{"compound": "ordered Si0.5Ge0.5", "space_group": "Pmma, no. 51", "method": "r²SCAN", "Voigt–Reuss–Hill shear modulus [GPa]": 62.80, "modulus of elasticity (Hill average) [GPa]": 151.1, "Poisson's ratio (Voigt–Reuss–Hill average)": 0.203, "empirically estimated Vickers hardness [GPa]": 9.483, "polycrystalline P-wave velocity [km/s]": 6.558, "polycrystalline transverse sound velocity [km/s]": 4.003}
{"compound": "Cu2FeAlO4", "space_group": "P-3m1", "method": "MS-PBEl", "DOS near E_F (about ±0.2 eV) [states/eV per atom]": 0.460, "spin polarization near the Fermi level [%]": 12.21, "largest local magnetic moment (spin contribution) [μ_B]": 3.203}
{"compound": "VCr5", "space_group": "Cmmm, no. 65", "method": "HSE06", "remark": "doubtful: it includes the strain energy of another functional's geometry", "ΔE_f [eV/atom]": 0.80}
{"compound": "SrMgZn2Ga2", "space_group": "P-3m1, no. 164", "system": "with the lattice vectors of SrMgAg2Ga2", "method": "HSE06", "theoretical band gap [eV]": 0.00}
{"compound": "RhSeBr", "space_group": "P3m1, no. 156", "method": "r2SCAN+rVV10", "crystallographic density D_x [g/cm3]": 6.500, "average distance from each atom to its closest neighbor [angstrom]": 2.492, "a-axis lattice constant [angstrom]": 3.576, "⟨d⟩ from the Se site to its 3 NNs [angstrom]": 2.426}
{"compound": "Cs2ScCl5", "space_group": "P4/mmm, no. 123", "method": "rSCAN", "remark": "doubtful: it includes the strain energy of another functional's geometry", "ΔE_f [eV/atom]": -2.42}
{"compound": "Co5Al", "space_group": "P4/mmm, no. 123", "method": "PBEsol", "bulk modulus B_0 [GPa]": 213}
{"compound": "NaLiMoO4", "space_group": "I-4, no. 82", "method": "HSE06", "theoretical min. direct gap [eV]": 6.364}